Within HSE06@PBE, PbSiC2 (space group R3m) is found to have a calculated minimum direct band gap of 1.447 eV. HfZrO4 (space group P-4m2) (+1.5% biaxial strain in the (001) plane) was studied in DFT-PBE, where its elastic strain energy equals 8.666 meV per atom and its mean in-plane stress (negative in compression) equals 8.016 GPa. CdZnSnO4 (space group Pmma) was studied in DFT-r2SCAN, where its B$_0$ equals 153 GPa. monoclinic TaNbCN (space group Pm) ((001)-plane biaxial strain: +1%) was studied in SevenNet-l3i5 (machine-learned potential), where its cell volume per atom equals 11.5 Å³/atom. Within DFT-PBEsol, rhombohedral YAlO$_3$ (space group R$\bar{3}$c) is found to have a structural energy difference relative to the Imma form of 2.19 meV per atom. Within MACE-MPA-0 (machine-learned potential), rhombohedral RbSn$_2$As$_3$O$_{12}$ (space group R$\bar{3}$) is found to have a B$_0$ of 48 GPa. tetragonal SrAl$_2$TiO$_6$ (space group P4/mmm) was studied in DFT-PBEsol, where its calculated energy band gap equals 0.39 eV. Within PET-OMat-S (machine-learned potential), orthorhombic NbVAsP (space group Imm2) is found to have an arithmetic mean of the Voigt and Reuss shear moduli of 89.49 GPa, a Young's modulus (Voigt–Reuss–Hill average) of 225.4 GPa, an isotropic Poisson ratio (VRH) of 0.259, a v$_L$ (polycrystal) of 6.474 km s⁻¹, a transverse elastic wave velocity in the polycrystal of 3.691 km s⁻¹ and a Θ$_D$ (elastic) of 486.9 K. Within DFT-PBE, trigonal Sc$_2$InGaS$_6$ (space group P$\bar{3}$m1) is found to have a CBM effective mass of 0.13 m_e. monoclinic MnFe$_4$Pd$_5$ (space group P2/m) was studied in DFT-PBEsol, where its near-Fermi-level density of states (DOS, window half-width ≈ 0.2 eV) equals 0.694 states/eV per atom, its spin polarization ratio near the Fermi energy equals -58.01 % and its maximum local spin moment equals 3.593 μ_B. rhombohedral LuSeF (space group R$\bar{3}$m) (same cell size and shape as LuSF) was studied in DFT-PBEsol, where its mean NN distance equals 2.468 Å and its average of the 4 shortest interatomic distances from the Se site equals 2.674 Å. Cd5Se4Te (space group I-4m2) was studied in DFT-PBE, where its CBM effective mass equals 0.05 m_e. orthorhombic Ca$_2$Mg$_2$HfScGe$_4$ (space group Amm2) ((001)-plane biaxial strain: -1.6%) was studied in DFT-PBEsol, where its near-Fermi-level density of states (DOS, window half-width ≈ 0.2 eV) equals 0.368 states/eV per atom, its elastic strain energy equals 5.541 meV per atom and its mean in-plane stress (negative in compression) equals -2.655 GPa. Within MACE-MPA-0 (machine-learned potential), orthorhombic Cs$_2$Se$_3$ (space group Cmc2$_1$) (remark: doubtful: it relaxed to a cell whose proportions differ from the given one's by over 8%) is found to have an arithmetic mean of the Voigt and Reuss shear moduli of 4.50 GPa, a Young's modulus (Voigt–Reuss–Hill average) of 11.92 GPa, an isotropic Poisson ratio (VRH) of 0.325, a v$_L$ (polycrystal) of 2.077 km s⁻¹, a transverse elastic wave velocity in the polycrystal of 1.058 km s⁻¹ and a Θ$_D$ (elastic) of 101.9 K. orthorhombic CdZnSeS (space group Pmm2) was studied in DFT-r2SCAN, where its cell volume per atom equals 23.9 Å³/atom. Mg2SnGeO6 (space group R3) (+1% biaxial strain in the (0001) plane, other dimensions held) was studied in DFT-PBE, where its mean NN distance equals 1.990 Å, its minimum first-shell distance around Mg equals 2.051 Å and its distance from magnesium to the furthest atom in its first coordination sphere equals 2.268 Å.